When lead hafnium oxide (Pb2Hf7O16) in R-3, no. 148 is calculated with DFT (r2SCAN), the electronic part of the relative permittivity (εel) is 4.89, the frequency of the lowest Γ-point optical mode is 51 cm⁻¹, the frequency of the highest optical mode at the Γ point (LO–TO splitting included) is 778 cm⁻¹ and the average polar-mode frequency ⟨ω⟩ is 96 cm⁻¹.
We ran DFT (r2SCAN) on the (11-1) surface plane of Ba2SrCa2Ge2N6 in C2/c, no. 15 and found that its VBM depth below vacuum is 2.44 eV.
We ran DFT (r2SCAN) on Lu2ZrO5 in Cmcm and found that its orientationally averaged coefficient of linear thermal expansion αL at 300 K from fully quasiharmonic r²SCAN calculations is 4.1 ×10⁻⁶ K⁻¹, its proportion of the positive part of the thermal expansion coefficient α at 300 K cancelled by phonons with Grüneisen parameter γ < 0, from the r2SCAN functional is 20 %, its minimum eigenvalue of the thermal expansion tensor at T = 300 K calculated with r2SCAN is 3.0 ×10⁻⁶ K⁻¹ and its highest linear thermal expansivity over all directions at 300 K from r2SCAN is 5.1 ×10⁻⁶ K⁻¹.
When CsCl-type CaHg in Pm-3m, no. 221 is calculated with r2SCAN+rVV10, the ΔEf is -0.61 eV atom⁻¹. Experiment gives it a formation enthalpy of -114 kJ/mol, or -0.589 eV/atom (298 K, Knudsen effusion mass spectrometry).
We ran DFT (r2SCAN) on the (211) surface of Mo4RuSi3 in I4/mcm and found that its E_vac − EF is 4.69 eV.
We ran Boltzmann equation in r2SCAN on ZnGe3Si4As2 in I-4m2, no. 119 (temperature: 300) and found that its isotropic average of the lattice thermal conductivity at 300 K at the r2SCAN level is 34.0 W/(m K), its lowest principal lattice thermal conductivity at 300 K from the phonon Boltzmann equation with r2SCAN force constants is 19.90 W/(m K), its lattice thermal conductivity anisotropy ratio κ_max/κ_min at 300 K (BTE, r2SCAN) is 2.06, its r2SCAN Boltzmann-equation mean phonon linewidth relative to frequency at 300 K is 0.31 % and its Wigner coherence term as a fraction of the total lattice thermal conductivity at 300 K (r2SCAN, Boltzmann transport) is 0.34 %.
When the (110) surface of chalcopyrite MgSiAs2 in I-42d is calculated with r2SCAN+rVV10, the E_surf is 0.85 J m⁻².
When mercury phosphide (HgP2) in Pna21, no. 33 is calculated with r2SCAN+rVV10, the shear modulus is 33 GPa and the Young's modulus of elasticity is 84 GPa.
We ran DFT (r2SCAN) on Al4GeO8 in P-4m2, no. 115 and found that its bulk modulus B0 is 206 GPa.
When ZnGaON in R3m, no. 160 (temperature: 300, grain: 20) is calculated with Boltzmann equation in PET-MAD, on a structure that the potential relaxed and DFT didn't, the mean LTC in 20 nm grains at 300 K from Boltzmann transport calculations using a machine-learned force field is 11.81 W/(m K).
When CoNi3Be4 in Im-3m is calculated with DFT (r2SCAN), the ρ(300 K) for 8 nm × 8 nm wire from r2SCAN is 28.1 uOhm cm.
When strontium nickel oxide (Sr3NiO4) in Pnma, no. 62 is calculated with r2SCAN+rVV10, the bulk modulus B0 is 102 GPa.
We ran hybrid DFT (HSE06) on BaMg3Al2Si2O10F2 in C2, no. 5 and found that its calculated Eg (direct) is 6.98 eV, its ρ_calc is 3.51 g/cm^3 and its energy relative to the most stable decomposition products is -22 meV atom⁻¹.
We ran DFT (r2SCAN) on silver zinc aluminum selenide (AgZn2AlSe4) in I-42m, no. 121 and found that its ΔEf is -0.79 eV atom⁻¹.
We ran r2SCAN+U on MnFeO3 in P-1 and found that its total magnetic moment per atom is 0.20 μB/atom.
When calcium gallium telluride (CaGa2Te4) in R-3m, no. 166 is calculated with HSE06+D3 (remark: without spin-orbit coupling), the calculated VBM–CBM gap is 0.27 eV.